compound & symmetry & case & functional & calculated band gap [eV] \\
\hline
BaPt$_{3}$Cu$_{2}$ & P6/mmm, #191 & - & HSEsol & 0.00 \\
Mg4SSe2Te & C2 & - & DD-r2SCANH & 3.99 \\
CoAl$_{3}$ & P6$_{3}$/mmc, #194 & +1.5% uniaxial strain along [0001] & HSE06 & 0.00 \\
Ni12AlSb3 & P4/mmm & - & LDA & 0.00 \\
ordered Pb$_{2}$SnSe$_{0.5}$Te$_{2.5}$ & P3m1, #156 & - & HSE06 & 0.64 \\
CH$_{7}$N$_{7}$O$_{4}$ & Pc, #7 & at 1 GPa & r2SCAN+D3(BJ) & 2.39 \\
GeSb$_{2}$SeTe$_{3}$ & Pm, #6 & -1% biaxial strain in the (001) plane & HSE06 & 0.38 \\
Mg$_{2}$ZrPbO$_{6}$ & R3, #146 & - & RS-DDH & 4.08 \\